## Au2 Cu1 Fe1 (space group C2/m), at p = 3 GPa
revPBE results
density of states within about 0.2 eV of the Fermi level: 0.683 states/eV per atom
spin polarisation near the Fermi level: -62.09 %
largest spin moment on one atom: 2.897 μB

## La1 Si2 Zn3 (space group P6/mmm)
RPBE results
density of states within about 0.2 eV of the Fermi level: 0.452 states/eV per atom